Co_Si at the 30° Shockley partial in silicon (space group Fd-3m) (Burgers vector 1/6⟨112⟩, line along ⟨110⟩, glide plane (111), core structure: glide set, with its core atoms paired along the line, one defect per 15.4 Å of line) was studied in HSE06 on r2SCAN geometries (remark: the same calculation in r2SCAN missed its lab check; for the charge and state that HSE06 prefers), where its E_b to the dislocation (E_b > 0 attractive), E_F − E_VBM = 0.16 eV equals 0.62 eV and its E_b to the dislocation (E_b > 0 attractive), E_F − E_VBM = 1.11 eV equals 0.75 eV.
Within r²SCAN, P_Si at the C core of the 90° Shockley partial dislocation in silicon carbide (space group F-43m) (Burgers vector 1/6⟨112⟩, line along ⟨110⟩, glide plane (111), core structure: glide set, with the double-period reconstruction, one defect per 12.3 Å of line) (remark: this method missed its lab check in Si) is found to have an E_b to the dislocation (E_b > 0 attractive), E_F − E_VBM = 0.52 eV of 0.29 eV and an E_b to the dislocation (E_b > 0 attractive), E_F − E_VBM = 1.72 eV of 0.29 eV.
Within r²SCAN, Se on Ge's site at the perfect screw dislocation in Ge (space group Fd-3m) (Burgers vector 1/2⟨110⟩, line along ⟨110⟩, core structure: glide set, reconstructed with a double period, one defect per 16.1 Å of line) (remark: this method missed its lab check in Si; the clean core has a lower form, which was corrected for) is found to have an E_b to the dislocation (E_b > 0 attractive), E_F − E_VBM = 0.05 eV of 1.16 eV and an E_b to the dislocation (E_b > 0 attractive), E_F − E_VBM = 0.15 eV of 1.31 eV.